Computed values

## gaseous IrCp(CO)(PH3)⁻, doublet, anion of: carbonyl(cyclopentadienyl)(phosphine)iridium
ωB97X-D3(BJ) results
remark: the ion is at best metastable
sum of Hirshfeld spin populations on C and O of the carbonyl ligand: 0.15
Hirshfeld fragment spin of the phosphane ligand: 0.16

## gaseous Mo(EtCp)(CO)(NO)⁺, doublet, cation of: carbonyl(ethylcyclopentadienyl)(nitrosyl)molybdenum
ωB97X-D3(BJ) results
sum of Hirshfeld spin populations on C and O of the carbonyl ligand: 0.16
Hirshfeld spin population on the nitrosyl ligand: -0.30